Task: estimate the r2SCAN result for Pd₄S (102) [P4̄2₁c].
Answer: r²SCAN adsorption energy of S -1.523 eV

Q: What does r2SCAN give for NiIrF₆ (011̄2) [R3̄] (slab: large)?
A: The r²SCAN adsorption energy of S is -0.027 eV.

Task: estimate the r2SCAN result for Mg₃MnNi₈ (0001) [R3m] (slab: large).
Answer: r²SCAN adsorption energy of S -2.56 eV

Task: estimate the r2SCAN result for Fe₄Al₃Si (110) [P4/mmm] (slab: large).
Answer: r²SCAN adsorption energy of S -2.18 eV

Task: estimate the r2SCAN result for Hf₂Zr₂O (111) [P4/mmm] (slab: large).
Answer: r²SCAN adsorption energy of S -3.90 eV

Task: estimate the r2SCAN result for the (001) surface of CaDyNi4P4 [P4/mmm] (slab: large).
Answer: r²SCAN adsorption energy of S -1.75 eV

Q: What does r2SCAN give for PdSe (121) [P4₂/m] (slab: large)?
A: The r²SCAN adsorption energy of S is -0.40 eV.

Task: estimate the r2SCAN result for Pd₃Se₄ (111) [Fd3̄m].
Answer: r²SCAN adsorption energy of S 0.03 eV